Simulation summary

Q: What does r2SCAN meta-GGA give for Li4Ni3GaGe2 in R-3m?
A: The net magnetization is 0.00 μ_B/atom.

Task: estimate the r2SCAN+rVV10 result for NaO$_6$RuSrTi in C2/m.
Answer: net magnetization 0.00 μ_B/atom

Task: estimate the HSE06 hybrid DFT result for CdHfLi$_2$S$_4$ in Pmn2$_1$.
Answer: net magnetization 0.00 μ_B/atom

Q: What does r2SCAN+rVV10 give for BiOI in Cmcm?
A: The net magnetization is 0.00 μ_B/atom.

Task: estimate the r2SCAN+rVV10 result for CsMnS$_3$Y in Cmcm.
Answer: net magnetization 0.00 μ_B/atom

Task: estimate the GGA-PBE result for Hf$_3$Mn$_2$O$_8$ in R$\bar{3}$m.
Answer: net magnetization 0.00 μ_B/atom

Q: What does r2SCAN+rVV10 give for BiLiNaSb in P2$_1$2$_1$2$_1$?
A: The net magnetization is 0.00 μ_B/atom.

Task: estimate the GGA-PBE result for Cu$_4$ScSi$_4$Y in P4/mmm.
Answer: net magnetization 0.00 μ_B/atom

Q: What does r2SCAN meta-GGA give for iron monosulfide (FeS) in P321?
A: The net magnetization is 0.00 μ_B/atom.

Task: estimate the HSE06 hybrid DFT result for potassium tantalum oxide (KTaO$_3$) in Fd$\bar{3}$m.
Answer: net magnetization 0.00 μ_B/atom

Task: estimate the r2SCAN meta-GGA result for NiSe$_2$V in P2/c.
Answer: net magnetization 0.00 μ_B/atom

Task: estimate the r2SCAN+U result for LiO$_4$V$_2$ in C2/m.
Answer: net magnetization 0.43 μ_B/atom